Simulation summary

| Crystal | System | Method | Remark | Result |
|---|---|---|---|---|
| amorphous AlN | Ni on Al's site, mean over sites | HSE | this method failed its lab check in oxides; a learned potential made the glass; only 2 of 6 sites gave a value | effective correlation energy U (charge 0) 0.98 eV |
| Te0.72Ge0.28 glass | - | r2SCAN+rVV10 | a learned potential made the glass | density 5.438 g/cm³; Young's modulus 20.839 GPa; mean coordination 2.650; mean bond length 2.692 Å; formation energy 0.066 eV/atom |